Computed values

| Compound | Space group | Case | Theory | Remark | Result |
|---|---|---|---|---|---|
| Sn₄AsSeS₂ | P2/m | I incorporated on the S sublattice (site 1 of 2), on 1 of 8 sublattice sites | HSE06 hybrid DFT | - | substitution energy E_sub 0.48 eV |
| Ni₂CoFe | P4/mmm | neutral Co vacancy, 32-site supercell | PBEsol+DMFT | - | largest local d moment surviving at long times in the paramagnet 2.478 μ_B; highest instantaneous on-site magnetic moment of the d electrons 2.724 μ_B |
| Zn3S2Se | I-4m2 | - | r2SCAN meta-GGA | - | calculated widest DOS gap near the Fermi level EF 2.320 eV; calculated energy separation between the highest filled and lowest empty states 2.320 eV |
| beta-platinum dioxide | Pnnm | (100)-oriented surface, 8.9 Å thick | r2SCAN meta-GGA | - | nearest-neighbor distance averaged over all atoms 1.988 Å; film thickness (nucleus to nucleus) 8.631 Å; minimum nearest-neighbour distance 1.969 Å |
| delafossite CuLaO₂ | R3̄m | As incorporated on the Cu sublattice, on 1 of 8 sublattice sites | PBEsol+U | - | total spin moment ms of the cell 2 μ_B |
| CoZn₅Hf₆N₂ | Cm | closely spaced dopants | DFT-LDA | doubtful: it includes the strain energy of another functional's geometry | pair association energy (negative favors association) 0.014 eV |
| MgHfN2 | Fdd2 | - | r2SCANh | - | strong-absorption onset (α = 10 μm⁻¹) 4.639 eV; R(589 nm) 15.89 %; refractive index n (λ = 589 nm) 2.325; extinction coefficient k at 589 nm 0.000; refractive index n (λ = 193 nm) 2.865; extinction coefficient k at 193 nm 1.475 |
| BaLaS2F | P4/nmm | (100) surface, 8.3 Å film | HSEsol | - | calculated electronic band gap 2.32 eV |